[LDA] Ti₂CN [R3̄m], neutral missing N atom, relative to the pure elements, supercell of 28 atoms (remark: doubtful: it includes the strain energy of another functional's geometry): defect formation energy = 3.29 eV
[HSE06@PBE] In₂AlN₃ (indium aluminum nitride) [Cmc2₁], (100) surface, thickness t = 10.2 Å: calculated band gap = 1.93 eV
[HSE06@PBE] zinc-blende InP [F-43m], (110) surface, 8.4 Å film: electron affinity = 3.84 eV [measured: electron affinity 4.38 eV (single crystal, (110) face, photoelectric threshold minus gap)]
[LDA] Li₄BrCl₃ [Pm3̄m]: volume = 16.3 Å³ per atom
[MS2] Mg-Ag-Cd compound Mg₄Ag₅Cd [P4/mmm], In replacing Mg (site 1 of 2), 25% In doping: density of states within about 0.4 eV of the Fermi level = 0.255 states/eV per atom
[LDA] HfSSe [P3̄m1], two-dimensional crystal, layer count 2: electron affinity = 5.37 eV
[HSE06] GeBiScTe₄, neutral missing Te atom (next to 3 Ge and 3 Sc) in a sheet, 28-atom simulation cell (remark: doubtful): electron affinity = 4.55 eV
[r²SCAN] zinc-blende AlP, neutral missing P atom, 54-atom simulation cell (remark: doubtful: the moment doesn't fit the electron count, so bands are partly filled on this k-mesh): net spin moment of the cell = 0.746 μB, largest spin moment on one atom = 0.038 μB
[vdW-DF-cx] GeSb₂Te₄ [R3m], Bi replacing Te (next to 3 Sb), 1 out of 16 (remark: doubtful: it includes the strain energy of another functional's geometry): substitution energy = 0.15 eV
[PBE] Mo₃B (molybdenum boride) [Cmcm], O replacing B, 1 out of 6: lattice constant a = 3.110 Å, lattice constant b = 9.434 Å, lattice constant c = 7.300 Å, mean distance from the doped site to its 8 nearest neighbours = 2.501 Å, change in volume per atom = 0.939 %
[PBEsol] Al₂GaAs₃ (aluminum gallium arsenide) [Imm2], (010) surface, thickness t = 12.2 Å: calculated band gap = 0.97 eV
[PBEsol] InCu3O2 [R-3m], neutral Cu vacancy, 24-atom cell: mean outward shift of the defect site's first shell of neighbours = 0.040 Å, largest shift of a host atom = 0.290 Å
[PBEsol] Ga2AlAs3 [Imm2], (010) surface, 18.1 Å film: ionization potential = 5.10 eV
[r²SCAN] SiGe [P1]: volume = 19.4 Å³ per atom
[SevenNet-l3i5 (machine-learned potential)] hcp Pd, (101̄0) surface, thickness t = 14.1 Å: surface energy = 1.02 J/m² [measured: Pd (fcc, Fm-3m): mean surface energy 2.1 J/m²]
[LDA] Ga2Al2P3As [Amm2], neutral P-on-As antisite, 32-atom cell, from the pure elements (remark: doubtful: it includes the strain energy of another functional's geometry): defect formation energy = -0.24 eV
[PBE] PbFCl-type ZrOS, neutral missing Zr atom, relative to the pure elements, supercell of 24 atoms: defect formation energy = 10.01 eV
[PBE+D3(BJ)] zinc-blende AlN: calculated band gap = 3.30 eV [measured: band gap 5.34 eV (zinc blende, indirect)]
[PBEsol] W-Mo compound WMo₂ [P3̄m1], (101̄0) surface, thickness t = 3.8 Å: work function = 4.17 eV
[rVV10] AgNO₂ [Imm2], two-dimensional crystal, layer count 3: cleavage energy = 0.59 J/m²
[LDA] ZnSn₃O₄ (zinc tin oxide) [I4mm], two-dimensional crystal, layer count 2 (remark: doubtful): electron affinity = 3.58 eV
[PBEsol] Au-Ga-Al compound AuGaAl, (110) slab, roughly 11 angstroms thick: lattice constant a = 4.313 Å, lattice constant b = 5.777 Å, mean distance to the nearest neighbour = 2.576 Å, height between the outermost atoms = 8.881 Å
[PW91] CoAuCuIn [F-43m], (110) surface, 4.3 Å film: work function = 4.46 eV
[PBEsol] TaGaP (tantalum gallium phosphide) [P6̄2m], As replacing P (next to 3 Ga and 6 Ta), 11.1% As doping: density of states within about 0.4 eV of the Fermi level = 0.479 states/eV per atom
[PBE] Mg₂CdO₃ (magnesium cadmium oxide) [Immm], (010) surface, thickness t = 6.7 Å: ionization potential = 4.98 eV
[PBEsol] RuO₂ (ruthenium oxide) [P4₂/mnm], neutral B interstitial, 24-atom simulation cell: largest shift of a host atom = 0.325 Å
[PBE] orthorhombic NiSi [Pnma], (100) surface, thickness t = 5.2 Å: density of states within about 0.2 eV of the Fermi level = 0.722 states/eV per atom
[SevenNet-l3i5 (machine-learned potential)] TaNb₇N₈ (tantalum niobium nitride) [Pmm2]: bulk modulus = 304 GPa
[rev-vdW-DF2] MoSeTe [P3m1]: volume = 22.8 Å³ per atom
[PBE] Zr5SiSb3 [P63/mcm]: density of states within about 0.4 eV of the Fermi level = 0.440 states/eV per atom
[PBE] FeCoB₂ (iron cobalt boride) [Amm2]: lattice constant a = 3.003 Å, lattice constant b = 2.883 Å, lattice constant c = 7.321 Å, density = 7.145 g/cm³, mean distance to the nearest neighbour = 1.969 Å, shortest distance between two atoms = 1.835 Å
[BLYP] TaNbN₂ (tantalum niobium nitride) [Pc] (remark: doubtful: it includes the strain energy of another functional's geometry): energy of mixing from NbN and TaN in the I41md structure = -3.473 meV/atom